First-principles data

When a neutral Cr-on-Co antisite defect (CrCo) in spinel cobalt(II) chromite (28-atom cell) is calculated with r2SCAN meta-GGA, the net spin moment of the cell is 37 μB and the largest spin moment on one atom is 3.506 μB.
We ran DFT (PBEsol) on Ta replacing Hf (Ta_Hf) in HfVO4 [Cmmm] (1 in 4) and found that its net spin moment of the cell is 5 μB and its largest spin moment on one atom is 1.002 μB.
We ran DFT (PBEsol) on the neutral Zr vacancy (VZr) (4-fold site) in ordered Hf0.25Zr0.5Ti0.25O2 [I-4] (24-atom cell) and found that its net spin moment of the cell is 4 μB and its largest spin moment on one atom is 0.531 μB.
We ran DFT (PBEsol) on C replacing N (CN) (next to 1 In, 4 Sc and 1 Y) in Y2Sc2InN5 [I4/mmm] (20% C) (remark: doubtful: the moment doesn't fit the electron count, so bands are partly filled on this k-mesh) and found that its net spin moment of the cell is 0.755 μB and its largest spin moment on one atom is 0.163 μB.
We ran DFT (PBEsol) on a neutral Ga-on-Se antisite defect (GaSe) (site 5 of 6) in a sheet of In5GaSe6 (36-atom cell) and found that its net spin moment of the cell is 1 μB and its largest spin moment on one atom is 0.120 μB.
When Co substituting for In in delafossite CuInO2 [R-3m] (1 in 7) is calculated with revPBE, the net spin moment of the cell is 4 μB and the largest spin moment on one atom is 2.795 μB.
We ran DFT (PBE) on a neutral H vacancy in AlH3 [Fd-3m] (64-atom cell) (remark: doubtful) and found that its net spin moment of the cell is 1 μB.
We ran DFT (PBE) on the neutral Bi vacancy (VBi) in mullite-type Bi2Al4O9 (30-atom cell) and found that its net spin moment of the cell is 1.008 μB and its largest spin moment on one atom is 0.330 μB.
When the neutral O vacancy (VO) (next to 2 Al and 2 Co) in Co3Al2GeO8 [Imm2] (28-atom cell) is calculated with DFT (PBE), the net spin moment of the cell is 2.204 μB and the largest spin moment on one atom is 2.414 μB.
We ran AM05 on Cd replacing In (CdIn) in ordered Sc0.6In0.4N [C2/m] (12.5% Cd) (remark: doubtful) and found that its net spin moment of the cell is 0.000 μB and its largest spin moment on one atom is 0.000 μB.
We ran DFT (PBEsol) on Sn substituting for Bi (site 1 of 2) in Bi2FeAlO6 [R3] (1 in 8) (remark: not the ground state) and found that its net spin moment of the cell is 19 μB and its largest spin moment on one atom is 3.882 μB.
When F replacing O (FO) in anti-CdCl2-type cesium monoxide [R-3m] (under +2% of biaxial strain in the (0001) plane, 25% F) is calculated with r2SCAN meta-GGA, the net spin moment of the cell is 0.969 μB and the largest spin moment on one atom is 0.010 μB.
When Co replacing Si (CoSi) (next to 1 Ge and 3 Si) in ordered Si0.5Ge0.5 [P-1] (1 in 16) is calculated with r2SCAN meta-GGA (remark: doubtful), the net spin moment of the cell is 1 μB.
We ran DFT-LDA on a neutral Sc vacancy (site 2 of 2) in Sc2GaAlO6 [R3] (40-atom cell) and found that its net spin moment of the cell is 3 μB and its largest spin moment on one atom is 0.593 μB.
When Ga replacing Ge (GaGe) (site 2 of 4) in Si2GeN4 [P1] (1 in 4) is calculated with DFT (PBE) (remark: doubtful: the moment doesn't fit the electron count, so bands are partly filled on this k-mesh), the net spin moment of the cell is 0.500 μB and the largest spin moment on one atom is 0.105 μB.
We ran DFT (PBEsol) on a neutral Mn-on-Se antisite defect (MnSe) in manganese(II) selenate (MnSeO4) [Cmcm] (36-atom cell) (remark: not the ground state) and found that its net spin moment of the cell is 31 μB and its largest spin moment on one atom is 3.838 μB.
We ran DFT (PBE) on the neutral Pb vacancy (VPb) (8-fold site) in antiferroelectric orthorhombic lead hafnium oxide (40-atom cell) and found that its net spin moment of the cell is 0.016 μB and its largest spin moment on one atom is 0.002 μB.
When Ga replacing Si (GaSi) (site 1 of 3) in ordered Si0.75Ge0.25O2 [P1] (1 in 6) is calculated with r2SCAN meta-GGA, the net spin moment of the cell is 1 μB and the largest spin moment on one atom is 0.238 μB.
When Ba replacing K (BaK) in KLiTe [P4/nmm] (1 in 8) is calculated with DFT (PBEsol) (remark: doubtful: the moment doesn't fit the electron count, so bands are partly filled on this k-mesh), the net spin moment of the cell is 0.829 μB and the largest spin moment on one atom is 0.049 μB.
When a neutral H interstitial in SiO2 [Pna21] (24-atom cell) is calculated with PBEsol+D3(BJ), the net spin moment of the cell is 1 μB and the largest spin moment on one atom is 0.252 μB.
When a neutral Fe-on-Mg antisite defect (FeMg) in magnesium ferrite (MgFe2O4) [I41/amd] (28-atom cell) is calculated with DFT (PBEsol) (remark: doubtful: the moment doesn't fit the electron count, so bands are partly filled on this k-mesh), the net spin moment of the cell is 4.869 μB and the largest spin moment on one atom is 3.729 μB.
When Pb replacing In (PbIn) in Y3In2N5 [R-3m] (1 in 6) is calculated with DFT (PBE), the net spin moment of the cell is 0.938 μB and the largest spin moment on one atom is 0.138 μB.
When C substituting for N (site 2 of 2) in β-Ge3N4 [P63/m] (1 in 16) is calculated with optB88-vdW, the net spin moment of the cell is 1 μB and the largest spin moment on one atom is 0.719 μB.
We ran HSE06@PBE on Bi substituting for Mg in perovskite KMgF3 [Pm-3m] (25% Bi) and found that its net spin moment of the cell is 1 μB and its largest spin moment on one atom is 0.293 μB.
When C replacing N (CN) (site 1 of 3) in Ga4Al2N3P3 [P3m1] (11.1% C) is calculated with DFT (PBE) (remark: doubtful), the net spin moment of the cell is 0.002 μB and the largest spin moment on one atom is 0.001 μB.
We ran RPBE on O replacing F (OF) (2-fold site) in Y4As3F3 [P2/m] (16.7% O) (remark: doubtful) and found that its net spin moment of the cell is 0.008 μB and its largest spin moment on one atom is 0.001 μB.
We ran r2SCAN+D3(BJ) on Zn replacing In (ZnIn) (next to 1 In and 3 S) in ordered InSe0.5S0.5 [P-6m2] (6.25% Zn) (remark: doubtful: the moment doesn't fit the electron count, so bands are partly filled on this k-mesh) and found that its net spin moment of the cell is 0.555 μB and its largest spin moment on one atom is 0.034 μB.
We ran DFT (PBE) on a neutral Li interstitial in Y2O3 [R-3c] (30-atom cell) and found that its net spin moment of the cell is 1 μB and its largest spin moment on one atom is 0.474 μB.
We ran DFT (PBE) on Bi replacing Se (BiSe) (site 4 of 4) in CdMn3Se4 [P3m1] (under +2.4% of biaxial strain in the (0001) plane, 6.25% Bi) and found that its net spin moment of the cell is 59 μB and its largest spin moment on one atom is 4.389 μB.
When Mo replacing Mn (MoMn) (site 1 of 2) in triclinic Mn4Al11 (1 in 8) is calculated with BLYP (remark: doubtful: the moment doesn't fit the electron count, so bands are partly filled on this k-mesh), the net spin moment of the cell is 3.111 μB and the largest spin moment on one atom is 1.573 μB.
We ran revTPSS on Cl replacing O (ClO) (site 3 of 5) in titanium(IV) oxide (TiO2) [C2] (1 in 16) and found that its net spin moment of the cell is 1 μB and its largest spin moment on one atom is 0.366 μB.
We ran DFT (PBE) on the neutral In vacancy (VIn) (site 3 of 4) in ordered In0.8Al0.2P0.2As0.8 [Cm] (30-atom cell) (remark: doubtful: the moment doesn't fit the electron count, so bands are partly filled on this k-mesh) and found that its net spin moment of the cell is 0.569 μB and its largest spin moment on one atom is 0.096 μB.